diamond-cubic Ge [Fd-3m, cubic], As–Si complex (AsGe–SiGe), trigonal C_3v center with net charge +1, cell parameters taken from experiment
functional: PBEsol
⟨d(Si–Ge)⟩ (defect Si, 3 neighbors, 64-site cell, 1 k-point): 2.413 Å